Calculated properties

wurtzite-stannite Cu2ZnGeS4 (Pmn21), (010) surface, ending in Cu2S2 over ZnGeS2, from the bulk band edges by r2SCAN => CBM depth below vacuum 4.15 eV
trigonal Ag2BaS2(0001) surface (P-3m1), Ag-terminated, with S beneath, from the bulk band edges by HSE06 => CBM depth below vacuum 3.56 eV
orthorhombic Li4GeO4 (lithium orthogermanate) (Cmcm), (111) slab, O-terminated, with Li and 2 Li beneath, from the bulk band edges by r2SCAN => CBM depth below vacuum 1.19 eV
orthorhombic PtCoAgO4(001) surface (Imma), terminated by half a layer of Ag, with 2 O beneath, from the bulk band edges by r²SCAN+U => CBM depth below vacuum 4.27 eV
hexagonal BaPtO3 (barium platinate) (P63mc), (10-10) slab, Ba-terminated, with O beneath, from the bulk band edges by HSE06 => CBM depth below vacuum 0.90 eV
tetragonal CdCs3Cl5(110) surface (I4/mcm), terminated by half a layer of Cs2Cl2, with CsCl2 beneath, from the bulk band edges by r²SCAN+rVV10 => CBM depth below vacuum 2.13 eV
orthorhombic ZnMg3O4(201) surface (Cmmm), ZnMg3O4-terminated, with ZnMg3O4 beneath, from the bulk band edges by HSE06 => CBM depth below vacuum 0.78 eV
trigonal Cu2Mg2Sr3As4(0001) surface (P-3m1), Mg-terminated, with As beneath, from the bulk band edges by HSE06 => CBM depth below vacuum 2.03 eV
chalcopyrite magnesium silicon phosphide(001) surface, terminated by half a layer of P, with MgSi beneath, from the bulk band edges by r2SCAN => CBM depth below vacuum 4.25 eV
orthorhombic Li2FeSiO4 (lithium iron silicate) (Pmn21), (110) slab, Fe-terminated, with O beneath, from the bulk band edges by HSE06 => CBM depth below vacuum 0.98 eV
half-Heusler SnAuY(311) surface (F-43m), terminated by half a layer of Au, with Sn beneath, from the bulk band edges by HSE06 => CBM depth below vacuum 3.72 eV
Ba2HfO4 (I4/mmm), (100) surface, ending in Ba2HfO4 over Ba2HfO4, from the bulk band edges by r2SCAN => CBM depth below vacuum 0.40 eV
yttrium ruthenate pyrochlore(110) surface, terminated by half a layer of YRu, with 2 O beneath, from the bulk band edges by r2SCAN => CBM depth below vacuum 4.21 eV
hexagonal Na3Bi (P63/mmc), (0001) surface, ending in Na over NaBi, from the bulk band edges by r²SCAN+rVV10 => CBM depth below vacuum 2.63 eV
orthorhombic La2SiO4Se(010) surface (Pbcm), La-terminated, with 2 O beneath, from the bulk band edges by HSE06 => CBM depth below vacuum 0.62 eV
GaV2O5 (P-1), (01-1) surface, ending in Ga over half a plane of O, O and V, from the bulk band edges by r2SCAN => CBM depth below vacuum 4.82 eV
PbC2O4·2H2O (Pnma), (011) surface, ending in H (out of OH) over O (out of OH) and H, from the bulk band edges by r²SCAN+rVV10 => CBM depth below vacuum 2.74 eV
orthorhombic ZnHgTe2(110) surface (Pmc21), ZnHgTe2-terminated, with ZnHgTe2 beneath, from the bulk band edges by HSE06 => CBM depth below vacuum 4.38 eV
monoclinic RbO3 (rubidium ozonide) (P21/c), (010) slab, O-terminated, with O and Rb2O2 beneath, from the bulk band edges by r2SCAN => CBM depth below vacuum 3.65 eV
monoclinic MgAlO5P(010) surface (P21/c), O-terminated, with O and AlO beneath, from the bulk band edges by HSE06 => CBM depth below vacuum 2.34 eV
Ba3P6O6N8 (P-3), (11-21) surface, ending in N over P, from the bulk band edges by HSE06 => CBM depth below vacuum 0.64 eV
monoclinic CoY2F8(001) surface (C2/m), terminated by F (out of 3 F), with Co beneath, from the bulk band edges by r²SCAN+U => CBM depth below vacuum 4.98 eV
LiHF2 (R-3m), (01-12) surface, ending in F over LiH, from the bulk band edges by r2SCAN => CBM depth below vacuum 0.20 eV
orthorhombic BaNb2O6 (barium metaniobate) (C2221), (001) slab, terminated by half a layer of O, with O beneath, from the bulk band edges by HSE06 => CBM depth below vacuum 3.81 eV
cubic NiLaSb(100) surface (F-43m), terminated by half a layer of Ni, with LaSb beneath, from the bulk band edges by HSE06 => CBM depth below vacuum 3.03 eV
ZnBeTe2 (I-42d), (101) surface, ending in half a plane of Te over Zn, from the bulk band edges by HSE06 => CBM depth below vacuum 3.33 eV
orthorhombic VMg2BiO6(221) surface (Cmcm), terminated by half a layer of O, with half a layer of O and O beneath, from the bulk band edges by r2SCAN => CBM depth below vacuum 3.55 eV
orthorhombic YOF (yttrium oxyfluoride) (Pnma), (100) slab, F-terminated, with Y beneath, from the bulk band edges by r2SCAN => CBM depth below vacuum -0.37 eV
La5Si3N9 (Cmce), (001) surface, ending in half a plane of La2N4 over Si, from the bulk band edges by r2SCAN => CBM depth below vacuum 1.82 eV
rhombohedral CuLaO3(10-14) surface (R-3c), O-terminated, with LaCuO beneath, from the bulk band edges by HSE06 => CBM depth below vacuum 5.02 eV
Rb2Ag(SCN)3 (P21/c), (010) surface, ending in Rb over N, from the bulk band edges by HSE06 => CBM depth below vacuum 0.94 eV
tetragonal Ti2Pr2O5S2(001) surface (I4/mmm), S-terminated, with Pr beneath, from the bulk band edges by r2SCAN (remark: 4f levels left out) => CBM depth below vacuum 5.12 eV